Calculated properties

amorphous SiO2 surface with an OH density of 4.1 nm⁻², reaction [C2H3O2]* + Hf(OtBu)4 → OtBu* + [C2H3O2]Hf(OtBu)3 (Hf(OtBu)4 = tetrakis(tert-butoxo)hafnium) at a full inhibitor layer of acetic acid (bound by AcOH + OH* → C2H3O2* + H2O; 3.4 per nm²), simulation cell cross-section 1.45 nm² by ωB97M-V//r2SCAN+rVV10 (remark: not checked against measurements; an unconfirmed saddle; one patch of a glass that a learned potential made; the slab has a lower form) → ΔETS (vs. separated reactants) -0.36 eV, Ea from the adsorbed state 0.99 eV